DFT results

slab model of the tetragonal Hf0.5Zr0.5O2 (101) surface (P42/nmc, free-standing, 6 cation layers), orientation indexed in a 3.6 × 3.6 × 5.2 Å cell, Hf/Zr plane-by-plane ordering, bare, Mg_Hf (1) with V_O (1) per 45 Å² cell, dopants in the middle of the film / r²SCAN+rVV10 (remark: not checked against measurements; includes the doped film's leaving its phase) / site-averaged magnesium effective coordination number: 5.7 / average Mg bond length: 2.132 Å / average q_Bader(Mg): 1.71 e / minimum Mg–oxygen vacancy separation: 2.37 Å / mean bond-vector change far from the dopant atoms: 0.54 Å
GaN(10-10) with one OH on each top Ga and one H on each top N, after adsorption of 8.1 HCl per nm², 0.99 nm² supercell / r²SCAN+rVV10 (remark: a rebuilt layer, which a real surface needn't reach) / pre-modification mean Bader charge of surface N that becomes bonded to 1 added H: -1.62 e / post-modification mean Bader charge of surface N bound to 1 added H: -1.47 e / mean N–Ga back-bond length before modification, for back bonds that stay intact, surface N bonded to 1 of the added H: 1.938 Å / mean N–Ga back-bond length after modification, intact back bonds of surface N bonded to 1 added H: 1.947 Å
substitutional Ge at the Ti site 0.4 Å below the Si/Ti-terminated TiSi(210) surface, axes b < c < a / RPBE on rescaled rev-vdW-DF2 geometries (remark: the same calculation in rev-vdW-DF2 missed its lab check on pure metals) / Ge_Ti defect formation energy with chemical potentials from solid Ge and solid Ti: 2.00 eV / ΔE_seg (this site minus the equivalent site at 5.1 Å depth): -1.98 eV
Cu(100) with adsorbed N2 and no other surface species or termination layer, associative (non-dissociative) adsorption at 0.99 nm⁻² / rev-vdW-DF2 (remark: the same calculation in r2SCAN+rVV10 missed its lab check) / E_ads (negative for stable adsorption): -0.15 eV
anatase-based superlattice with TiO2 and HfO2 layers parallel to the (001) plane, 5/1 stacking of cation planes, stress-free, space group C2, ideal anatase axes with a ≤ b / PBEsol on r²SCAN+rVV10 geometries (remark: not checked against measurements) / mean Born dynamical charge of oxygen in the a direction: -3.16 e / bb component of the Born effective charge tensor averaged over O sites: -3.16 e / average dynamical effective charge of oxygen in the c direction: -2.76 e
reaction MoCp2Cl2* → Mo(cyclo[CCHCHCHCH])CpCl2* + H* on Mo(110) precovered with 11.4 O per nm², supercell area of 1.75 nm² / harmonic transition-state theory on optB88-vdW//rev-vdW-DF2 (remark: the same calculation in rev-vdW-DF2 missed its lab check on clean surfaces' barriers; the layer has a lower arrangement that the search missed; the layer rearranges into a higher form than its reference, and a lower one may exist; any barrier to entering the layer is left out; may be too fast, as any rise to the separated fragments isn't counted) / log10(reaction probability per collision from the gas) at 300 °C, site blocking by the layer ignored: 0.0
low quartz (SiO2), substitutional S impurity at the O site paired with an interstitial H atom, lowest-energy structure taken separately for each charge / DD-r²SCAN (remark: not checked against measurements) / defect relaxation volume in charge state +1 at EF = E_VBM: 18.5 Å3 / relaxation volume ΔV_rel of the +1 charge state, Fermi energy at the conduction band edge: 39.2 Å3 / rate of change of the formation energy with equibiaxial tensile strain in (001), charge +1, Fermi level at the top of the valence band: -73 meV/% / strain sensitivity of the defect formation energy under [100] uniaxial tensile stress, signed minimum over orientations (q = +1, Fermi level at VBM): -60 meV/% / max. dE_f/dε over orientations (uniaxial stress ∥ [100], tensile ε > 0, q = +1, EF = E_VBM): -11 meV/%
alpha-quartz GeO2, substitutional Al impurity at the Ge site, M_tot = 2 μ_B at q = +1, M_tot = 1 μ_B at q = 0, metastable state at q = +1 / DD-r²SCAN / ε(+/0) − Ev: 1.72 eV / Ec − ε(+/0): 6.11 eV